GGA-PBEsol run on CaTiO3 in its perovskite form, (110) film clamped to the lattice of SrRuO3, space group Pna21, pseudocubic axes a ≤ b, single domain at 0 K and fixed strain (remark: the same calculation in r2SCAN+rVV10 missed its lab check; the cell is polar, so this may be a frozen ferroelectric's response; r2SCAN+rVV10 overestimates undoped CaTiO3's permittivity) finished: average static dielectric constant = 148, static out-of-plane permittivity = 186, static ε_r (E ∥ a) = 195, static dielectric tensor component ε_bb = 195, static dielectric constant along c = 55.9
LDA run on tetragonal (P42/nmc) phase of ZrO2 doped with Er on 6.25% of cation sites, with 1.56% of the O sites vacant for charge compensation, 0% biaxial strain relative to the polar phase's (111) plane, lowest-energy orientation for this phase, one Zr30Er2O63 SQS cell (remark: the same calculation in r2SCAN+rVV10 missed its lab check) finished: direction-averaged clamped-strain static permittivity = 36.5, out-of-plane static dielectric constant (constant strain, fourfold axis ~55° from the surface normal) = 34.5, lowest principal low-frequency permittivity at constant strain, electronic plus ionic = 22.6, middle principal static relative permittivity at fixed strain = 42.3, largest principal low-frequency dielectric constant, clamped (fixed strain) = 44.6
GGA-PBEsol run on tetragonal P42/nmc HfO2 with Ce substituting 3.12% of the cations, fully relaxed Hf31CeO64 supercell, one special quasi-random structure (remark: the same calculation in r2SCAN+rVV10 missed its lab check; functionals disagree widely) finished: direction-averaged clamped-strain static permittivity = 81.5, lowest principal low-frequency permittivity at constant strain, electronic plus ionic = 18.7, middle principal static relative permittivity at fixed strain = 110.4, largest principal low-frequency dielectric constant, clamped (fixed strain) = 115.3
GGA-PBEsol run on NaCl-type MgO, (111) film clamped to the lattice of VN, space group R-3m, pseudocubic axes a ≤ b ≤ c, single domain at 0 K and fixed strain (remark: not checked against measurements; r2SCAN+rVV10 misses the rise in permittivity seen in real (Be,Mg)O films) finished: average static dielectric constant = 8.74, static out-of-plane permittivity = 8.79, static ε_r (E ∥ a) = 8.74, static dielectric tensor component ε_bb = 8.74, static dielectric constant along c = 8.74
LDA run on polar orthorhombic (Pca21) Hf0.5Zr0.5O2 with Gd on 6.25% of the cation sites and compensating vacancies on 1.56% of the O sites, (111) film at -3% biaxial strain, one quasi-random Hf15Zr15Gd2O63 cell (remark: not checked against measurements) finished: direction-averaged clamped-strain static permittivity = 24.1, low-frequency dielectric constant along the growth direction at constant strain = 24.0, orientationally averaged ε_∞ = 5.28, static k value along the long a-axis at fixed strain = 19.5, clamped static relative permittivity along b = 23.9, κ along the polar axis c (static, fixed strain) = 28.8
GGA-PBEsol run on tetragonal (P42/nmc) Hf0.5Zr0.5O2 with In on 12.5% of the cation sites and Nb on 12.5% of the cation sites, stress-free, one quasi-random Hf12Zr12In4Nb4O64 cell (remark: the same calculation in r2SCAN+rVV10 missed its lab check; the tetragonal cell is distorted, and is tetragonal only on average; the cell is held, and may deform if free; linear only in small fields; functionals disagree widely) finished: direction-averaged clamped-strain static permittivity = 75.1, lowest principal low-frequency permittivity at constant strain, electronic plus ionic = 19.7, middle principal static relative permittivity at fixed strain = 78.7, largest principal low-frequency dielectric constant, clamped (fixed strain) = 126.9
r²SCAN run on polar orthorhombic (Pca21) ZrO2 with N on 3.12% of the anion sites and compensating vacancies on 1.56% of the O sites, (001) film at -2% biaxial strain, Zr32O61N2 cell (remark: not checked against measurements) finished: direction-averaged clamped-strain static permittivity = 24.0, low-frequency dielectric constant along the growth direction at constant strain = 27.2, orientationally averaged ε_∞ = 5.13, static k value along the long a-axis at fixed strain = 20.6, clamped static relative permittivity along b = 24.2, κ along the polar axis c (static, fixed strain) = 27.2
HSE06 run on t-phase HfO2 (P42/nmc) doped with 3.12% Sc (cation-site basis) and 1.56% F (anion-site basis), fully relaxed Hf31ScO63F supercell, one special quasi-random structure (remark: the same calculation in r2SCAN+rVV10 missed its lab check; the tetragonal cell is distorted, and is tetragonal only on average; linear only in small fields; functionals disagree widely) finished: direction-averaged clamped-strain static permittivity = 27.2, lowest principal low-frequency permittivity at constant strain, electronic plus ionic = 18.6, middle principal static relative permittivity at fixed strain = 30.4, largest principal low-frequency dielectric constant, clamped (fixed strain) = 32.7